Simulation summary

With r²SCAN, we obtain for SrGaGeH (P3m1) a strongest Raman line of 250 cm-1, a strongest Raman line percent of area of 73, a strongest Raman line efficiency of 10000 ×10⁻⁹ per cm per sr, a total Raman efficiency of 14000 ×10⁻⁹ per cm per sr and a mean electronic permittivity of 13.41.
With r²SCAN, we obtain for Cu2ZnSiTeS3 (Cm) a strongest Raman line of 324 cm-1, a strongest Raman line percent of area of 38, a strongest Raman line efficiency of 3000 ×10⁻⁹ per cm per sr, a total Raman efficiency of 8000 ×10⁻⁹ per cm per sr and a mean electronic permittivity of 7.71.
Calculations on terlinguaite (Hg₂OCl) with r²SCAN yield a strongest Raman line of 153 cm-1, a strongest Raman line percent of area of 30, a strongest Raman line efficiency of 1600 ×10⁻⁹ per cm per sr, a total Raman efficiency of 5500 ×10⁻⁹ per cm per sr and a mean electronic permittivity of 6.13.
With r²SCAN, we obtain for Zn₂MoO₄(SeO₃) (P2₁) a strongest Raman line of 947 cm-1, a strongest Raman line percent of area of 22, a strongest Raman line efficiency of 260 ×10⁻⁹ per cm per sr, a total Raman efficiency of 1200 ×10⁻⁹ per cm per sr and a mean electronic permittivity of 3.57.
With r²SCAN, we obtain for Zn₄TeSe₂S (I4̄2m) a strongest Raman line of 179 cm-1, a strongest Raman line percent of area of 56, a strongest Raman line efficiency of 240 ×10⁻⁹ per cm per sr, a total Raman efficiency of 430 ×10⁻⁹ per cm per sr and a mean electronic permittivity of 6.58.
With r²SCAN+rVV10 and r²SCAN, we obtain for MgHgZn₂Se₄ (I4̄2m) a strongest Raman line of 53 cm-1, a strongest Raman line percent of area of 56, a strongest Raman line efficiency of 960 ×10⁻⁹ per cm per sr, a total Raman efficiency of 1700 ×10⁻⁹ per cm per sr and a mean electronic permittivity of 6.50.
Calculations on RbCO₂N₅ (Cc) with r²SCAN yield a strongest Raman line of 1006 cm-1, a strongest Raman line percent of area of 15, a strongest Raman line efficiency of 110 ×10⁻⁹ per cm per sr, a total Raman efficiency of 760 ×10⁻⁹ per cm per sr and a mean electronic permittivity of 2.42.
With r²SCAN+rVV10 and r²SCAN, we obtain for Zn(NH₃)CO₃ (Pna2₁) a strongest Raman line of 3368 cm-1, a strongest Raman line percent of area of 21, a strongest Raman line efficiency of 65 ×10⁻⁹ per cm per sr, a total Raman efficiency of 300 ×10⁻⁹ per cm per sr and a mean electronic permittivity of 2.45.